Computed values

AuNi3Zn (space group C2/c, No. 15)
functional: PET-OMat-S (machine-learned potential)
modulus of rigidity (Hill average): 48.45 GPa
Young's modulus (Voigt–Reuss–Hill average): 132.3 GPa
ν_H: 0.365
longitudinal acoustic velocity (polycrystalline average): 4.464 km s⁻¹
polycrystalline transverse sound velocity: 2.057 km s⁻¹
elastic Debye temperature θ_D: 295.6 K

La2NiP (space group Pnma, No. 62)
functional: SevenNet-0 (machine-learned potential)
modulus of rigidity (Hill average): 15.95 GPa
Young's modulus (Voigt–Reuss–Hill average): 43.72 GPa
ν_H: 0.370
longitudinal acoustic velocity (polycrystalline average): 3.484 km s⁻¹
polycrystalline transverse sound velocity: 1.581 km s⁻¹
elastic Debye temperature θ_D: 184.2 K

AsNiPt5 (space group P4/mmm, No. 123)
functional: PET-OMat-S (machine-learned potential)
modulus of rigidity (Hill average): 61.39 GPa
Young's modulus (Voigt–Reuss–Hill average): 166.9 GPa
ω_max(Γ) of the simulation cell: 232.7 cm⁻¹
ν_H: 0.359
longitudinal acoustic velocity (polycrystalline average): 4.095 km s⁻¹
polycrystalline transverse sound velocity: 1.918 km s⁻¹

Mg4O5Sn (space group I4, No. 79)
functional: MACE-MPA-0 (machine-learned potential)
modulus of rigidity (Hill average): 51.79 GPa
Young's modulus (Voigt–Reuss–Hill average): 131.6 GPa
C11: 176.3 GPa
C12: 102.0 GPa
C13: 57.07 GPa
C33: 116.0 GPa

Br2Fr3H (space group P-3m1, No. 164)
functional: PET-MAD-S 1.6+D3(BJ) (machine-learned potential)
modulus of rigidity (Hill average): 5.41 GPa
Young's modulus (Voigt–Reuss–Hill average): 14.05 GPa
C11: 17.10 GPa
C12: 8.06 GPa
C13: 8.24 GPa
C33: 22.39 GPa

HfNbGaC (space group P-6m2)
functional: PET-OMat-S (machine-learned potential)
modulus of rigidity (Hill average): 100.7 GPa
Young's modulus (Voigt–Reuss–Hill average): 247.5 GPa
C11: 279.5 GPa
C12: 84.97 GPa
C13: 95.74 GPa
C33: 259.9 GPa

MoO6SrTe (space group P312, No. 149), same cell size and shape as SrMnTeO6
functional: r²SCAN
modulus of rigidity (Hill average): 32.48 GPa
Young's modulus (Voigt–Reuss–Hill average): 90.47 GPa
C11: 245.6 GPa
C12: 185.3 GPa
C13: 90.85 GPa

Cs2MgGe (space group Cmcm), on the lattice of Cs2MgPb
functional: GGA-PBEsol
modulus of rigidity (Hill average): 2.83 GPa
Young's modulus (Voigt–Reuss–Hill average): 7.36 GPa
ν_H: 0.301
longitudinal acoustic velocity (polycrystalline average): 1.752 km s⁻¹
polycrystalline transverse sound velocity: 0.936 km s⁻¹
elastic Debye temperature θ_D: 86.49 K

Fe3Ni2Pt (space group P3m1, No. 156)
functional: SevenNet-l3i5 (machine-learned potential)
modulus of rigidity (Hill average): 61.98 GPa
Young's modulus (Voigt–Reuss–Hill average): 168.8 GPa
C11: 324.2 GPa
C12: 204.2 GPa
C13: 103.2 GPa
C33: 367.7 GPa

Ba3Fe2O9Sr (space group P-3m1, No. 164)
functional: GGA-PBEsol
modulus of rigidity (Hill average): 57.07 GPa
Young's modulus (Voigt–Reuss–Hill average): 142.0 GPa
highest spin moment of any atom: 2.138 μ_B
ν_H: 0.244
longitudinal acoustic velocity (polycrystalline average): 5.229 km s⁻¹

double perovskite Ba2CdO6W (space group Fm-3m, No. 225)
functional: r²SCAN
modulus of rigidity (Hill average): 61.12 GPa
Young's modulus (Voigt–Reuss–Hill average): 159.3 GPa
C11: 223.6 GPa
C12: 90.23 GPa
C44: 57.68 GPa

ordered Zr0.5Ti0.5TaNb2Ge2 (space group Pmm2, No. 25)
functional: MACE-MPA-0 (machine-learned potential)
modulus of rigidity (Hill average): 62.08 GPa
Young's modulus (Voigt–Reuss–Hill average): 165.3 GPa
ν_H: 0.331
longitudinal acoustic velocity (polycrystalline average): 5.179 km s⁻¹
polycrystalline transverse sound velocity: 2.602 km s⁻¹
elastic Debye temperature θ_D: 334.3 K

SeSn3Te2 (space group P-3m1, No. 164), same cell size and shape as Ge3SeTe2
functional: r²SCAN+rVV10
remark: doubtful: differences from other cells or methods may come from unequal k-meshes, smearings or other settings
modulus of rigidity (Hill average): 33.79 GPa
Young's modulus (Voigt–Reuss–Hill average): 90.12 GPa

ScCu2Zn (space group Pm-3m)
functional: PET-OMAD-S (machine-learned potential)
modulus of rigidity (Hill average): 36.76 GPa
Young's modulus (Voigt–Reuss–Hill average): 98.68 GPa
ω_max(Γ) of the simulation cell: 272.1 cm⁻¹
energy relative to the Fm-3m ordering: 67.06 meV atom⁻¹
ν_H: 0.342
longitudinal acoustic velocity (polycrystalline average): 4.722 km s⁻¹

Mo4Nb3Ta2 (space group P-3m1, No. 164)
functional: r²SCAN
modulus of rigidity (Hill average): 69.71 GPa
Young's modulus (Voigt–Reuss–Hill average): 189.4 GPa
C11: 304.1 GPa
C12: 181.6 GPa
C13: 180.4 GPa
C33: 314.7 GPa

CaGeHg2 (space group Fm-3m, No. 225)
functional: HSEsol
remark: doubtful: the cell is unstable against strain in DFT
modulus of rigidity (Hill average): 6.19 GPa
Young's modulus (Voigt–Reuss–Hill average): 17.90 GPa
C11: 56.94 GPa
C12: 54.67 GPa
C44: 15.61 GPa
ν_H: 0.446